First-principles data

compound	symmetry	case	method	remark	result	expt.
CaLa2Zn (110) surface	P4mm	d_slab = 12.9 Å	HSE06	-	calculated band gap Eg 0.00 eV	-
Sc3CoAu2	P4/mmm	-	PBEsol	-	unit-cell parameter a 3.220 Å; unit cell dimension c 10.12 Å	-
SrMgZn	P-6m2	aluminum incorporated on the zinc sublattice, 1/12 substitution	r2SCAN+D3(BJ)	-	D(E) averaged from about 0.4 eV below to about 0.4 eV above EF 0.706 states/eV per atom	-
In2Al	C2/c	germanium incorporated on the aluminum sublattice, 1/8 substitution	BLYP	-	D(E) averaged from about 0.4 eV below to about 0.4 eV above EF 0.412 states/eV per atom	-
Ag3InP2O8	C2/m	-	HSE06	-	average distance between Ag and its 2 nearest neighbours 2.349 Å	-
Mg4La5Al	P4/mmm	neutral magnesium-on-aluminum antisite, 40 atoms per supercell	HSE06	-	D(E) averaged from about 0.4 eV below to about 0.4 eV above EF 0.814 states/eV per atom	-
Zr4Ni7PdSb4	Cmc21	two widely spaced dopants	HSE06	doubtful: it includes the strain energy of another functional's geometry	pair association energy (negative favors association) -0.045 eV	-
Mg7In	C2/m	neutral vacant magnesium site (next to 2 In and 10 Mg), 32-atom supercell, In-rich conditions	HSE06	doubtful: it includes the strain energy of another functional's geometry	defect formation energy 0.74 eV	-
CsRb2MgBr5	Immm	calcium incorporated on the rubidium sublattice, 1/8 substitution	r2SCAN	-	unit-cell parameter a 5.240 Å; b-axis lattice constant 8.013 Å; unit cell dimension c 16.13 Å; average bond length at the dopant site (7 nearest neighbors) 3.080 Å; lattice volume change on a per-atom basis 0.772 %	-
titanium monoselenide (11-20) surface	P-6m2	d_slab = 8.4 Å	r2SCAN	-	surface formation energy 1.26 J/m2	-
indium (001) surface	P4132	d_slab = 8.1 Å	r2SCAN+rVV10	-	calculated band gap Eg 0.00 eV	bulk In (phase not stated): band gap = 0 eV (a metal, no gap)
ordered CuCNSe0.75S0.25	R3m	-	PET-OMat-S (machine-learned potential)	-	elastic-constant Debye temperature TD 276.7 K	-